Calculated properties

IrBaO<sub>5</sub> (space group P-1)
functional: DFT-r2SCAN
maximum magnetic moment on an individual atom: 0.24 Bohr magnetons
magnetic polarization J: 0.00 T
E(lowest non-FM order) − E(FM): -30 meV per magnetic atom

VS<sub>2</sub>I<sub>2</sub> (space group P-1)
functional: r2SCAN+D4
ρ<sub>calc</sub>: 4.36 g/cm³

Sc<sub>2</sub>BaS<sub>4</sub> (space group Pnma)
functional: DFT-r2SCAN
bulk modulus B: 72 GPa

AlTi4N3 (space group P63/mmc), neutral N vacancy
functional: DFT-r2SCAN
vacancy-induced change in total magnetic moment: 0.00 Bohr magnetons